Computed values

Crystal	Space group	Functional	Result
monoclinic Au₂Ni₃Zn₄	No. 12	r²SCAN	states at the Fermi level per eV per atom of its element (Ni 3d) 0.69; states at the Fermi level per eV per atom of its element (Au 5d) 0.079; states at the Fermi level per eV per atom of its element (Zn 3d) 0.009
tetragonal NiRuTaZn	No. 119	r²SCAN	theoretical band gap with spin-orbit coupling 0.00 eV